{"formula": "3C-SiC", "sg": "F-43m", "case": "Se on Si's site next to a vacancy of Si, in the lowest form on its migration path", "xc": "HSE06", "remark": "not checked against measurements", "defect relaxation volume in charge state +1 at EF = E_VBM [Å³]": -5.9, "relaxation volume ΔV_rel of the +1 charge state, Fermi energy at the conduction band edge [Å³]": -6.3}
{"formula": "monoclinic HfO2", "sg": "P21/c", "case": "Mg on Hf's site next to Ti on Hf's site, in its lowest form at each charge", "xc": "r2SCAN", "remark": "the pair may not be bound; not checked against measurements", "defect relaxation volume in charge state -3 at EF = E_VBM [Å³]": 3.3, "relaxation volume ΔV_rel of the -3 charge state, Fermi energy at the conduction band edge [Å³]": 0.7}
{"formula": "alpha-quartz SiO2", "sg": "P3221", "case": "Mg on Si's site next to interstitial Li, in its lowest form at each charge", "xc": "HSE06", "remark": "not checked against measurements", "defect relaxation volume in charge state -1 at EF = E_VBM [Å³]": 25.2, "relaxation volume ΔV_rel of the -1 charge state, Fermi energy at the conduction band edge [Å³]": 8.3, "change in formation energy per unit tensile biaxial strain in the (001) plane for charge state -1 with the Fermi level at the valence band maximum [meV/%]": -122, "strain sensitivity of the defect formation energy under [100] uniaxial tensile stress, signed minimum over orientations (q = -1, Fermi level at VBM) [meV/%]": -84, "max. dE_f/dε over orientations (uniaxial stress ∥ [100], tensile ε > 0, q = -1, EF = E_VBM) [meV/%]": -10}